DFT results

We ran RPBE//rev-vdW-DF2 on the reaction SiH3SiH2SiH2* → SiH3SiH2* + SiH2* on Mo/Si-terminated tetragonal MoSi2(110) (remark: not checked against measurements; a bond is so stretched that an adsorbate may be little more than its pieces; an adsorbate has partly split) and found that its ΔE of reaction with adsorbates at infinite separation is -0.16 eV.
When the CHCHCHCC/Ir(100) adsorption system is calculated with rev-vdW-DF2, the net charge of the adsorbed species by Bader analysis is -0.68 e, the Δφ on adsorption at 1.19 nm² per adsorbate is -0.62 eV and the highest harmonic vibrational frequency of the adsorbate is 3039 cm⁻¹.
When hexagonal HfB$_{2}$ (P6/mmm, No. 191) (AlB$_{2}$ structure, under uniaxial tensile stress along [10$\bar{1}$0]) is calculated with DFT (r2SCAN), the minimum acoustic wave modulus ρv_min² (10% strain in tension) is 41.1 GPa.
We ran RPBE//rev-vdW-DF2 on the reaction AlH(MeCp)* → AlH* + (MeCp)* on Al-terminated D023-ZrAl3(110) and found that its E$_{TS}$ − E$_{IS}$, with the adsorbed reactant as initial state is 0.51 eV.
We ran DD-RSH-CAM on an iridium substitutional on magnesium in sellaite (MgF$_{2}$) (remark: spin-orbit coupling matters here, and is left out; less sure for a partly filled d or f shell; the carriers may be the host's own; a charge may not be stable; the host's gap may be too wide) and found that its (3+/2+) CTL above the VBM is 2.28 eV and its (3+/2+) CTL below the CBM is 11.93 eV.
We ran RPBE//rev-vdW-DF2 on SiH$_{2}$Cl$_{2}$(ads) → SiHCl$_{2}$(ads) + H(ads) on Ni-terminated δ-Ni$_{2}$Si(100) (axes b < a < c), Si-precovered at 13.4 nm⁻² (1.05 nm² surface supercell) (remark: not checked against measurements; the surface itself rearranges) and found that its ΔE of reaction with adsorbates at infinite separation is -1.36 eV.
When an O atom (bonded to 2 Ga and 1 Zn at 1.87 to 2.00 Å) in amorphous In-Ga-Zn-O (In:Ga:Zn = 1:4:1) (no defects, quench #4) is calculated with LAK on r2SCAN geometries (remark: such values missed their lab check; a learned potential made the glass), the ¹⁷O C_Q is 4.90 MHz.
We ran DFT (PBEsol) on an H interstitial at the Σ5 (310)/[001] symmetric tilt GB in NiSi$_{2}$ (fluorite structure) (one segregated atom for every 0.92 nm² of boundary) (remark: not checked against measurements; the fracture surfaces are metastable; the cut leaves faces that lie above the crystal's plain ones) and found that its solute-induced change in the work of separation per solute atom in the Rice-Wang model, solute staying where cleavage leaves it (negative = embrittling) is -0.73 eV.
We ran hybrid DFT (HSE06) on an N vacancy near the interface of HfO2 on GaN(0001) (1.5 Å into the GaN from interface 1, the Ga face, (0001), of GaN against HfO2, at a site bonded to 4 Ga) (remark: one site in one model; one charge is only metastable; not converged with the cell's size; this method missed its lab check) and found that its trap energy E$_{T}$ − E$_{V}$ for the -1/-3 transition, with respect to the a-HfO$_{2}$ valence band is 4.85 eV, its CTL (-1/-3) depth below the a-HfO$_{2}$ CBM is 0.70 eV, its thermodynamic charge-state transition energy (-2/-3) from the valence band top of GaN is 3.75 eV, its (-2/-3) charge transition level below the CBM of GaN is -0.54 eV, its trap energy E$_{T}$ − E$_{V}$ for the -2/-3 transition, with respect to the a-HfO$_{2}$ valence band is 4.82 eV and its CTL (-2/-3) depth below the a-HfO$_{2}$ CBM is 0.74 eV.
We ran optB86b-vdW on a parallel bilayer of H-WTe2 on SnS2 in AbC BcB stacking (anion positions in capital letters, lowest plane first, strained to remove the lattice mismatch) (remark: not checked against measurements; rough, as the gap is nearly or fully closed) and found that its out-of-plane potential difference (top minus bottom, in vacuum) is 368.2 mV, its interlayer C-mode frequency (rigid-layer approximation) is 18.5 cm⁻¹ and its LB mode frequency (rigid-layer approximation) is 29.3 cm⁻¹.
We ran HSE06 band edges on the r2SCAN+rVV10 line-up on a short-circuited TiN(111)/Hf$_{0.5}$Zr$_{0.5}$O$_{2}$(001)/TiN(111) capacitor with a polar Pca2_1 film and N-terminated electrodes (8 cation planes thick, ordered alloy, rock-salt TiN strained to fit the film, abrupt single-domain model, polarization counted from cubic fluorite, with 1/2 O added and 1/2 H added for each outermost cation at its top interface, polarized toward the top interface) (remark: this method missed its lab check; an electrode reconstructed) and found that its electron Schottky barrier height with polarization pointing away from the interface is 2.55 eV, its n-type Schottky barrier with polarisation pointing towards the interface is 2.80 eV, its Schottky barrier for holes Φ$_{Bp}$ (P away from the contact) is 3.21 eV and its Φ$_{p}$ (P pointing toward the interface) is 2.97 eV.
When the 8-formula-unit BaTiO$_{3}$ perovskite supercell with 1 Na substituted for Ba and 1 Ta for Ti (single stress-free SQS cell, Cm) is calculated with DFT-LDA (remark: not checked against measurements), the theoretical band-gap energy is 2.09 eV.